## monoclinic NbMnTe$_4$ (niobium manganese telluride) [P2/m, no. 10]
LDA results
magnetic moment per atom: 0.57 μB per atom

## cubic ZrFe$_5$ intermetallic [F$\bar{4}$3m, no. 216]
r2SCAN results
magnetic moment per atom: 1.95 μB per atom

## orthorhombic PrNi$_2$SiGe [Cmcm, no. 63]
PBEsol results
remark: not the ground state
magnetic moment per atom: 0.38 μB per atom

## trigonal RuCo$_3$Ni$_2$ intermetallic [P3m1, no. 156]
vdW-DF-cx results
magnetic moment per atom: 0.95 μB per atom

## cubic HfFeIrZn intermetallic [F$\bar{4}$3m, no. 216]
r2SCAN+rVV10 results
remark: doubtful: the run may have ended in a false, metastable or unconverged electronic or spin state
magnetic moment per atom: 0.47 μB per atom

## trigonal Mg$_3$Mn$_3$Se$_4$Te$_2$ [P3m1, no. 156], in the unit cell of Mg$_3$Zn$_3$Se$_4$Te$_2$
HSE12 results
magnetic moment per atom: 1.25 μB per atom

## hexagonal VNiC (vanadium nickel carbide) [P$\bar{6}$2m, no. 189], in the unit cell of TiNiC
r2SCAN results
magnetic moment per atom: 0.22 μB per atom

## rhombohedral CaMnF$_6$ (calcium manganese fluoride) [R$\bar{3}$, no. 148], uniaxial ε_[0001] = -4.5%, ε$_⊥$ = 0
optB86b-vdW+U results
magnetic moment per atom: 0.38 μB per atom